- Au₄Si [I-42m], (110)-oriented surface, 8.0 Å film: HSE06 (remark: doubtful) work function Φ 4.36 eV
- Ba2Sr3SnS6 [C2]: HSE06 density ρ 4.048 g cm⁻³, nearest-neighbor distance averaged over all atoms 2.968 Å, cell parameter a 7.547 Å, unit cell dimension b 13.02 Å, unit cell dimension c 7.503 Å, interaxial angle β in the conventional cell 109.3 °
- FNSr₂ [Fd-3m], (001)-oriented surface, 5.3 Å film: vdW-DF2 electron affinity χ 2.55 eV
- stibioclaudetite (AsO₃Sb) [P2₁/c], Pb at the Sb position (Pb_Sb), 1 in 8: M08-HX (remark: doubtful) computed max. energy gap near EF 3.622 eV
- CoCuF6 [R-3], Ni substituting for Co, 1 in 4: r2SCAN+rVV10 (remark: doubtful: it includes the strain energy of another functional's geometry) energy of substitution 0.92 eV
- Mo₈Ta [I4/mmm], Pb at the Mo position (Pb_Mo) (next to 6 Mo and 2 Ta), 1 in 24: optB88-vdW (remark: doubtful: it includes the strain energy of another functional's geometry) energy of substitution 3.00 eV
- Cd₄Mg₃S₆Se [Cm], neutral vacancy on the Cd sublattice (V_Cd) (site 4 of 4), 28-atom cell: DD-r2SCANH (remark: doubtful: the run may have ended in a false, metastable or unconverged electronic or spin state) computed max. energy gap near EF 1.778 eV, computed HOMO-LUMO energy gap ΔEHL 0.000 eV, maximum local spin moment 0.366 μB
- Al₅As₂P₃ [C2], (100)-oriented surface, 13.2 Å film: HLE17 electron affinity χ 5.28 eV
- Ni₂Pt₃Y [P6/mmm], neutral vacancy on the Ni sublattice (V_Ni), 36-atom cell: HSE06 density of states within about 0.4 eV of the Fermi energy 0.608 states/eV per atom
- AsHfPZr [P-3m1], Ta at the Hf position (Ta_Hf), 1 in 8: r2SCAN+SOC (remark: doubtful: it includes the strain energy of another functional's geometry) energy of substitution 1.50 eV
- AgPbPr [P6₃mc], (10-10)-oriented surface, 8.4 Å film: PBEsol (remark: not the ground state) specific surface energy 1.18 J/m^2
- Sn₄Sr₃Zn₂, thin (110)-oriented layer, about 9 Å thick (on the ordered crystal's own axes), with Pb for the outermost Sn: PBEsol work function Φ 3.20 eV
- O₅Sc₆ [C2/m]: PBEsol incompressibility 167 GPa
- Nb₅Si₃ [Fmmm], Pb at the Nb position (Pb_Nb) (4-fold site), 1 in 20: mBEEF density of states within about 0.4 eV of the Fermi energy 0.439 states/eV per atom
- SScSe [C2/m], (001)-oriented surface, 15.1 Å film: HSE06 computed electronic band gap 1.59 eV
- PdPt₃ [P6₃/mmc], (0001)-oriented surface, 9.3 Å film: EAM (force field) specific surface energy 2.01 J/m^2
- La9Ga4 [I4/m], (101) surface, 4.7 Å film: MACE-MPA-0 (machine-learned potential) specific surface energy 0.74 J/m^2
- rhombohedral Te4O9 [R-3], Au at the Te position (6-fold site), 1 in every 8 substituted: LDA (remark: doubtful: it includes the strain energy of another functional's geometry) energy of substitution 6.52 eV
- Cl₃InK [R-3]: SCAN0 computed max. energy gap near EF 4.302 eV, computed HOMO-LUMO energy gap ΔEHL 4.302 eV
- half-Heusler AsIrZr [F-43m], (110)-oriented surface, 12.9 Å film: HSE06 electron affinity χ 3.69 eV
- Mo2VSe2Te4 [P3m1], As substituting for Se (site 1 of 2), 1 in 8: r2SCAN+rVV10 energy of substitution 1.10 eV
- AlCrMnTi [F-43m]: r2SCAN (remark: doubtful) net magnetic moment μ 0.99 μ_B/atom
- GaMg₁₄Sn [Amm2]: r2SCAN density of states within about 0.4 eV of the Fermi energy 0.358 states/eV per atom
- AuGaHf₄N₂ [P-6m2], (11-20)-oriented surface, 6.4 Å film: PBEsol density of states within about 0.2 eV of the Fermi energy 0.587 states/eV per atom